Computed values

rhombohedral ScGeSbSe₄ in R3m by r2SCAN+rVV10 -> calculated band gap 0.27 eV
hexagonal Zn₄AuZr in P6/mmm by r2SCAN -> resistivity times mean free path, ρλ (along c) 8.855 10⁻¹⁶ Ω m²
TiRu3C in Pm-3m by PBEsol -> resistivity at 300 K 15.1 μΩ cm
MoRh in P-6m2 by r2SCAN+SOC -> volume 14.5 Å³/atom